{"formula": "hydroxylated monoclinic HfO2(-111), with 2.3 terminal OH and 2.3 bridging OH per nm²", "case": "surface Hf atom (bonded to 6 O, and to I of the adsorbate; 1.6 Å below the adsorbate-free surface's top heavy atom; one of 3 alike) beside intact adsorbed TiI4, coverage 0.76 per nm²", "xc": "r2SCAN+rVV10", "remark": "a bond of the surface opens", "shortest Hf–O bond length [angstrom]": 2.02, "largest bonded Hf–O distance [angstrom]": 2.21, "Hf–I bond length to the adsorbate [angstrom]": 3.39}
{"formula": "V_N–H complex near the Si(001)/Si3N4 interface", "case": "2.1 Å from interface 1 on the amorphous Si3N4 side", "xc": "hybrid DFT (HSE06)", "remark": "one site in one model; the defect moves or rebonds away from this site", "total spin magnetisation in charge state 0 [μ_B]": 0.00, "closest-neighbor bond length of the H atom, to Si, charge state 0 [angstrom]": 1.476, "q_IAO(H), charge state 0 [e]": -0.16}